DFT results

compound & case & method & remark & out-of-plane electric field in the film (negative if it opposes the polarization) [MV/cm] \\
\hline
parallel-plate capacitor of wurtzite-type Al$_{0.75}$Sc$_{0.25}$N(0001) with both V(110) plates grounded & 8 layers of cations, ordered alloy, minority-cation zigzag chains, bcc V electrode at the film's in-plane lattice constant, monodomain & r²SCAN+rVV10 & not checked against measurements; the electrode is strained by up to 5.3%; an interface reacted & 3.4 \\
a shorted capacitor of wurtzite Zn0.67Mg0.33O (0001) between Hf-ended HfN(111) electrodes & 8 cation planes thick, ordered alloy with zigzag chains of the rarer cation, rock-salt HfN strained to fit the film, single domain & PBEsol on r²SCAN+rVV10 geometries & not checked against measurements; an interface reacted; carriers spilled into the film in r2SCAN+rVV10, so barriers and fields reflect a pinned band edge, not the interface & -4.1 \\
(0001)-oriented wurtzite-type Ga$_{0.67}$Sc$_{0.33}$N between Zr-terminated ZrB$_2$(0001) electrodes at zero bias & thickness 8 cation planes, zigzag-chain ordered alloy (minority cation), AlB$_2$-type ZrB$_2$ electrodes strained to the film's lattice, monodomain & r²SCAN+rVV10 & not checked against measurements; an interface reacted; carriers spilled into the film in r2SCAN+rVV10, so barriers and fields reflect a pinned band edge, not the interface & 11.0 \\
parallel-plate capacitor of wurtzite-type Al$_{0.86}$B$_{0.14}$N(0001) with both Pt(111) plates grounded & MFM stack with abrupt interfaces, single-domain FE of 8 cation layers, lower-fraction cation in ordered zigzag chains, FCC platinum strained to the FE lattice & RPBE on r²SCAN+rVV10 geometries & not checked against measurements; an electrode reconstructed & -0.2 \\
wurtzite AlN(0001) sandwiched between short-circuited Ru(0001) electrodes & 8 cation planes thick, hcp Ru strained to fit the film, abrupt single-domain model, with 1/3 H added for each outermost cation at its top interface, polarized toward the top interface & PBEsol on r²SCAN+rVV10 geometries & not checked against measurements & 0.8 \\
a shorted capacitor of polar (Pca21) Hf0.5Zr0.5O2 (001) between Ti-ended TiN(111) electrodes & 8 cation planes thick, ordered alloy, rock-salt TiN strained to fit the film, single domain, polarization counted from cubic fluorite, with Ga in place of all the outermost cations and 1/2 O removed for each outermost cation at its top interface, polarized away from the top interface & r²SCAN+rVV10 & not checked against measurements; an interface reacted; the film became distorted at an interface & -10.1 \\
MFM capacitor at V = 0 (film: Pca21 HfO$_2$ (001), both electrodes: Hf (0001)) & abrupt-interface single-domain slab with 8 cation planes, film lattice imposed in plane on hcp Hf, zero of polarization at cubic fluorite & LDA on r²SCAN+rVV10 geometries & not checked against measurements; the electrode is strained by up to 5.6% & 3.5 \\
parallel-plate capacitor of wurtzite-type ZnO(0001) with both Cu(111) plates grounded & 8-cation-plane slab, fcc Cu epitaxially strained to the slab, atomically abrupt contacts, no domain walls & LDA on r²SCAN+rVV10 geometries & not checked against measurements; sensitive to the k-mesh; a band edge is near the Fermi level in r2SCAN+rVV10, so carriers may spill into the film & 2.2 \\
polar Pca2_1 HfO$_2$(001) slab between the Nb faces of two NbN(111) electrodes shorted together & 8 cation layers, rock-salt NbN strained to match the film, abrupt interfaces, single domain, polarization referenced to cubic fluorite & LDA on r²SCAN+rVV10 geometries & not checked against measurements & 4.7 \\
MFM capacitor at V = 0 (film: Pca21 Hf$_{0.5}$Zr$_{0.5}$O$_2$ (001), both electrodes: Mo (110)) & film of 8 cation layers, cation-ordered alloy, lattice-matched bcc Mo, sharp interfaces and one domain, cubic fluorite as the P = 0 reference, first metal plane of the top electrode made of Al, P down, away from the top interface & RPBE on r²SCAN+rVV10 geometries & not checked against measurements; an electrode reconstructed & 1.1 \\
MFM capacitor at V = 0 (film: Pca21 ZrO$_2$ (001), both electrodes: Mo (110)) & 8 cation planes thick, bcc Mo strained to fit the film, abrupt single-domain model, polarization counted from cubic fluorite, with 1/2 O added for each outermost cation at its top interface, polarized toward the top interface & TASK on r²SCAN+rVV10 geometries & not checked against measurements & -0.2 \\
MFM capacitor at V = 0 (film: Pca21 Hf$_{0.5}$Zr$_{0.5}$O$_2$ (001), both electrodes: W (110)) & 8 cation planes thick, ordered alloy, bcc W strained to fit the film, abrupt single-domain model, polarization counted from cubic fluorite, with 1/2 O removed and 1/2 F added for each outermost cation at its top interface, polarized toward the top interface & LDA on r²SCAN+rVV10 geometries & not checked against measurements & 1.7 \\